First-principles data

When FrCe2Br8 (No. 2) is calculated with HSE, the size of the largest magnetic moment inside any cerium atomic sphere is 0.66 μ_B.
When MgZn4Co6O16 (No. 8) is calculated with HSE, the size of the largest magnetic moment inside any cobalt atomic sphere is 1.09 μ_B and the size of the largest magnetic moment inside any oxygen atomic sphere is 0.31 μ_B.
When Rb2MgMnCl6 (No. 166) is calculated with HSE, the size of the largest magnetic moment inside any manganese atomic sphere is 4.48 μ_B.
We ran HSE on Nb3W(PO4)6 (R3) and found that its size of the largest magnetic moment inside any tungsten atomic sphere is 1.43 μ_B.
We ran HSE on Ag2PtF8 (No. 12) and found that its size of the largest magnetic moment inside any silver atomic sphere is 0.59 μ_B and its size of the largest magnetic moment inside any fluorine atomic sphere is 0.13 μ_B.
We ran HSE on Rb2CaIrO6 (No. 225) and found that its size of the largest magnetic moment inside any iridium atomic sphere is 0.37 μ_B.
When KSr(CO3)2 (No. 15) is calculated with HSE, the size of the largest magnetic moment inside any oxygen atomic sphere is 0.12 μ_B.
When Cs2K3OsO6 (No. 12) is calculated with HSE, the size of the largest magnetic moment inside any osmium atomic sphere is 0.42 μ_B.